According to r²SCAN+rVV10, a 3-atom Rh cluster on bare NiSi(010), in the setting Pnma, whose b is the shortest axis (lowest form found, including any reaction with the surface) (remark: may include a change of the surface itself; it reacts with the surface, and a lower structure may well be missing; the thin slab distorts; the surface is metastable, as it has a lower form) has a shortest Rh-Rh distance within the cluster of 2.83 Å, a shortest distance to a surface Si atom of 2.29 Å, a net Bader charge on the cluster of -2.48 e, a net Hirshfeld spin moment on the cluster of 0.0 μB and an adhesion energy against the free cluster frozen in this shape (positive if bound) of 17.59 eV.

At the ωB97M-V//r²SCAN+rVV10 level, the reaction O-H* + Hf(NMe2)4 → O-Hf(NMe2)3* + HNMe2 (Hf(NMe2)4 = tetrakis(dimethylamido)hafnium) at a full inhibitor layer of HCOOH (bound by HCOOH + OH* → CHO2* + H2O; 4.1 per nm²), less one molecule per cell, on a-SiO$_{2}$ slab with 4.1 surface OH per nm² (1.45 nm² cell) (remark: not checked against measurements; from a constrained structure, not a true saddle; one patch of a glass that a learned potential made; the slab has a lower form) shows a transition-state energy (relative to the separated reactants) of -1.02 eV and an activation barrier (from the adsorbed state) of 0.16 eV.

At the r²SCAN+rVV10//rev-vdW-DF2 level, SiH2N(C(CH3)(NCH3))(CH3) adsorbed on Co/Si-terminated CoSi(100) (remark: the same calculation in rev-vdW-DF2 missed its lab check; the slab's lower magnetic state isn't used) shows a formation energy (against CH4(g), NH3(g), SiH4(g) and H2(g)) of 1.96 eV.

At the ωB97X-D3(BJ) level, gaseous BMe2(PH3)⁻ (singlet, anion of: dimethyl(phosphine)boron) shows a Hirshfeld charge on the B atom of 0.00 e, a Hirshfeld charge on each methyl ligand of -0.19 e and a Hirshfeld charge on the phosphine ligand of -0.62 e.

At the PBE0-D3(BJ)//ωB97X-D3(BJ) level, the gas-phase silylation reaction RhCl(PF3)2 + SiH4 → Rh(SiH3)(PF3)2 + HCl (remark: not checked against measurements) shows a reaction enthalpy at 298 K of 35.0 kJ/mol.

According to r²SCAN+rVV10, antipolar Pbca HfO$_{2}$ co-doped with 3.12% Al and 3.12% Sc on the cation sublattice and charge-compensated by 1.56% vacancies on the O sublattice (stress-free, one quasi-random Hf30AlScO63 cell) has an effective coordination number of Al of 5.7, a mean bond length of Al of 1.950 Å, an effective coordination number of Hf of 6.7, a mean bond length of Hf of 2.126 Å, an effective coordination number of Sc of 6.9 and a mean bond length of Sc of 2.159 Å.

At the LC-ωPBE-D3(BJ)/SMD//B3LYP-D4 level, the aqueous cleavage of the Si-Si bond of Si(AsH2)(SiH3)(OH)-SiH3 (a cluster model of silicon with arsenic) by F⁻ (3 further explicit waters, etchant at 1 mol/L, an alternative to the lowest path found, associative path) (remark: this method missed its lab check) shows a Gibbs energy barrier at 25 °C (largest rise from the reactants or any minimum reached first) of 92.3 kJ/mol.

At the LAK ΔSCF on r²SCAN geometries level, a random atom in amorphous In-Ga-Zn oxide (In:Ga:Zn = 1:4:1) (defect-free) (remark: not checked against measurements; a learned potential made the glass) shows a core-level Ga 2p binding-energy shift (relative to its element's mean in the defect-free film, mean over 4 sites) of -0.07 eV, a core-level Ga 2p binding-energy shift (relative to its element's mean in the defect-free film, lowest of 4 sites) of -0.23 eV, a core-level Ga 2p binding-energy shift (relative to its element's mean in the defect-free film, highest of 4 sites) of 0.01 eV, a scatter (1σ) of the core-level Ga 2p binding-energy shift (over 4 sites) of 0.11 eV, a core-level In 3d binding-energy shift (relative to its element's mean in the defect-free film, mean over 4 sites) of -0.15 eV and a core-level In 3d binding-energy shift (relative to its element's mean in the defect-free film, lowest of 4 sites) of -0.46 eV.

At the DFT (PBEsol) level, Ga migration by the vacancy mechanism in Rh (Fm-3m) (path: the lowest for long-range travel, on Rh's site, paired with a vacancy of Rh) (remark: this method missed its lab check) shows a migration barrier at a hydrostatic volume change of -1.5% of 1.839 eV, a migration barrier at a hydrostatic volume change of +1.5% of 1.724 eV, a migration barrier at -2% biaxial strain in the (111) plane in the most favourable orientation of 1.817 eV, a migration barrier at +2% biaxial strain in the (111) plane in the most favourable orientation of 1.617 eV, a migration barrier at -1% strain under uniaxial stress along [100] in the most favourable orientation of 1.744 eV and a migration barrier at +1% strain under uniaxial stress along [100] in the most favourable orientation of 1.673 eV.

At the optB88-vdW//r²SCAN+rVV10 level, the reaction Hf(NMe2)4 → Hf(NMe2)3* + NMe2* (Hf(NMe2)4 = tetrakis(dimethylamido)hafnium) at a full inhibitor layer of (dimethylamino)trimethylsilane (bound by SiMe3(NMe2) → SiC5H14N* + ½ H2; 2.0 per nm²) on clean Co(0001) surface (1.47 nm² cell) (remark: not checked against measurements; a structure isn't fully relaxed; from a constrained structure, not a true saddle; the inhibitors move aside, over an unknown barrier) shows a transition-state energy (relative to the separated reactants) of 1.17 eV and an activation barrier (from the adsorbed state) of 2.27 eV.

At the PBEsol on rescaled r²SCAN geometries level, a freestanding 4.01 nm thick membrane with (110) surface orientation, made of Mo (Im$\bar{3}$m) (18 atomic layers, 300 K, current along [1-1-1]) (remark: not checked against measurements) shows a ballistic conductance per width of 66.5 G₀/nm, a ballistic conductance per cross-sectional area of 1.29 ×10¹⁵ S/m², a ratio to the bulk's ballistic conductance per area of 1.00 and a ratio to the bulk's conductivity (at the same constant relaxation time) of 0.896.

According to PBE0-D3(BJ)//ωB97X-D3(BJ), the gas-phase dissociative electron attachment e⁻ + Si(OH)3(OEt) → Si(OH)3 + OEt⁻ (remark: not checked against measurements) has a thermochemical threshold energy at 0 K of 3.52 eV.

According to hybrid DFT (HSE06), Sc on Hf's site in monoclinic HfO2 (P21/c) (net spin 1 μB at charge 0 and 0 μB at charge -1) (remark: the same atoms are lower as another defect; such values missed their lab check) has an effective phonon energy (charge 0, along the 0/-1 configuration coordinate) of 28 meV, a relaxation energy (charge -1, from the geometry of charge 0) of 1.27 eV, a Huang Rhys factor (charge -1, from the geometry of charge 0) of 35, an effective phonon energy (charge -1, along the 0/-1 configuration coordinate) of 32 meV and an emission width at 0 K (electron capture at charge 0) of 0.55 eV.

At the DFT (PBEsol) level, tetragonal Hf$_{0.5}$Zr$_{0.5}$O$_{2}$ (P42/nmc) with cation sites 6.25% occupied by Sn and O sites 1.56% vacant, uncompensated (stress-free, one quasi-random Hf15Zr15Sn2O63 cell) (remark: the same calculation in r2SCAN+rVV10 missed its lab check) shows a mean static permittivity (at fixed strain) of 55.7, a lowest principal static permittivity (at fixed strain) of 20.3, a middle principal static permittivity (at fixed strain) of 59.5 and a highest principal static permittivity (at fixed strain) of 87.2.

According to PBE0-D3(BJ)//ωB97X-D3(BJ), the gas-phase dissociative electron attachment e⁻ + SeH(SiMe3) → SeH⁻ + SiMe3 (remark: not checked against measurements) has a thermochemical threshold energy at 0 K of 1.39 eV.

At the ωB97X-D3(BJ) level, gaseous RuBr2(CO)2⁻ (doublet, anion of: dibromodicarbonylruthenium) shows a Ru-Br distance (center to ligand) of 2.532 Å, a Ru-C distance (center to ligand) of 1.848 Å, a Br-Ru-Br angle of 93 degrees, a smallest Br-Ru-C angle of 88 degrees, a largest Br-Ru-C angle of 180 degrees and a C-Ru-C angle of 92 degrees.

At the r²SCAN+rVV10 level, Ta_4 on clean TiN(100) (lowest flat-lying form) (remark: the program warned about an electronic state) shows a shortest Ta-Ta distance within the cluster of 2.56 Å, a shortest distance to a surface N atom of 2.00 Å, a net Bader charge on the cluster of 0.74 e, a net Hirshfeld spin moment on the cluster of 1.6 μB and an adhesion energy against the free cluster frozen in this shape (positive if bound) of 11.99 eV.

According to RPBE//rev-vdW-DF2, the dissociation of Ta((CH$_{3}$)$_{3}$CNH)(NH$_{2}$)* into Ta(NH$_{2}$)* and (CH$_{3}$)$_{3}$CNH* on N-terminated ε-TaN(10$\bar{1}$1) has an activation barrier from the adsorbed reactant of 0.67 eV.

At the r²SCAN+rVV10 on rescaled rev-vdW-DF2 geometries level, one zinc atom replacing aluminum in the uppermost plane of the aluminum-terminated (001) face of theta-CuAl$_{2}$ (remark: the same calculation in rev-vdW-DF2 missed its lab check on pure metals) shows a substitution energy (Zn taken from solid Zn, Al returned to solid Al) of 0.11 eV and a segregation energy (from the like site 4.7 Å deep, negative if this site is favored) of -0.18 eV.

At the B2GP-PLYP-D3(BJ)//ωB97X-D3(BJ) level, the gas-phase ion-pair formation e⁻ + BMe3 → BMe2⁺ + CH3⁻ + e⁻ (remark: not checked against measurements) shows a thermochemical threshold energy at 0 K of 10.36 eV.

According to r²SCAN on r²SCAN+rVV10 geometries, a free-standing (100) film of 6 cation layers cut from antipolar orthorhombic (Pbca) ZrO2 (indexed on a 10.1 × 5.3 × 5.1 Å cell, with 1 × (O replaced by NH) on each face per 27 Å² cell) (remark: not checked against measurements; sensitive to the arrangement of H) has a magnitude of the difference between its faces' vacuum levels of 0.00 eV.

According to r²SCAN on HSE06 geometries, a B dopant on a Si site neighboring a P dopant on a Si site (BSi–PSi) in β-N$_{4}$Si$_{3}$ (P6$_{3}$/m) (charge -1, spin 1/2, about C1 symmetry) (remark: this charge is never the stable one) has a net spin on all the B atoms of 0.06 electrons, a net spin on all the N atoms of 0.36 electrons, a net spin on all the P atoms of 0.36 electrons and a net spin on all the Si atoms of 0.22 electrons.

According to B3LYP-D4/C-PCM, the intermediate in the aqueous cleavage of the Si-O bond of Si(CH3)2(OH)-OSiH3 (a cluster model of a low-k organosilicate) by acid hydrolysis with H3O⁺ (3 further explicit waters, etchant at 1 mol/L, associative path; at this point: adduct) has a Si-O distance (bond to the leaving group) of 1.937 Å.

At the DFT (r2SCAN) level, Mn on Ru's site at the coherent twin boundary on (111) in Ru (Fm-3m) shows a magnetic moment of Mn (on the site nearest the fault plane) of 3.18 μB and a magnetic moment of Mn (far from the fault) of 3.30 μB.

According to HISS, H interstitial near SiO$_{2}$ on polar-face 4H-SiC (1.6 Å into the amorphous SiO2 from interface 1, the Si face, (0001), of 4H-SiC against SiO2, bonded to 1 O at charge +1, bonded to 1 Si at charge -1) (remark: one site in one model; shallow levels aren't counted; its depth differs with its charge) has a stable charge with the Fermi level at the VBM of 4H-SiC of 1 e and a stable charge with the Fermi level at the CBM of 4H-SiC of -1 e.

According to ωB97M-V/SMD//B3LYP-D4 with 12 explicit outer waters, C$_{3}$H$_{2}$O$_{4}$²⁻ in water (singlet; ligand, in any protonation state: malonate) has a mean total intrinsic atomic orbital charge on the outer waters of -0.64 e.

According to CCSD(T)//ωB97X-D3(BJ), the gas-phase dissociation NEtMe2 → (CH3)2NCHCH3 + H (parent molecule: ethyldimethylamine) (remark: not checked against measurements) has a bond dissociation energy at 0 K of 3.90 eV.

According to r²SCAN+rVV10, planar-constrained hexagonal h-AlN with 16.7% of the cations replaced by In (clamped to the wurtzite phase's (0001) plane at +3% biaxial strain, one quasi-random Al40In8N48 cell) has a volume per cation site of 20.63 Å³, a c/a ratio of 1.366 and a mean in-plane stress (positive if tensile) of -12.3 GPa.

According to transition-state theory on rev-vdW-DF2//r²SCAN+rVV10, bis(cyclopentadienyl)ruthenium adsorbed on a full inhibitor layer of butylphosphonic acid (bound by BuPO3H2 → PC4H10O3* + ½ H2; 5.4 per nm²), less one molecule per cell, on clean Cu(111) surface (1.48 nm² cell) (remark: not checked against measurements; the reference layer relaxed to a lower form; with estimated vibrations) has a log10 of the rate constant of molecular desorption in s⁻¹ (150 °C) of 12.6.

At the r²SCAN-D4//ωB97X-D3(BJ) level, the insertion reaction TiBr$_{4}$ + SiF$_{2}$ → Ti(SiBrF$_{2}$)Br$_{3}$ in the gas phase (remark: the same calculation in ωB97M-V missed its lab check on transition metals' reaction enthalpies) shows a reaction enthalpy at 298 K of -67.0 kJ/mol.

At the HSE06 on r²SCAN+rVV10 geometries level, 2H-MoSe$_{2}$ (P63/mmc) substitutionally doped with arsenic to 6.7×10²⁰ cm⁻³ (2.08% of the selenium sites) (bulk layered crystal, periodic array of neutral dopants, at the undoped r2SCAN+rVV10 lattice, no spin-orbit coupling) (remark: this method missed its lab check; the sampled k-points may miss some valleys) shows an optical effective mass (undoped host with as many holes in jellium) of 0.884 m_e and a unscreened plasma energy (undoped host with as many holes in jellium) of 1.02 eV.

According to DFT (r2SCAN), the Ni vacancy (VNi) in Al$_{3}$Ni$_{5}$ (Cmmm) (with the a axis shorter than b) (remark: not checked against measurements) has a migration volume (along c) of 3.2 Å³, a Vineyard attempt frequency (along c) of 9.8 THz and a magnitude of the saddle's imaginary frequency (along c) of 4.5 THz.